With r²SCAN+D3(BJ), we obtain for Ba₃SrTaNbO₉ [P3m1, trigonal] a volume per atom of 15.4 A^3/atom.
Calculations on MgZnGa [P63/mmc] with vdW-DF3-opt1 yield a volume per atom of 17.3 A^3/atom.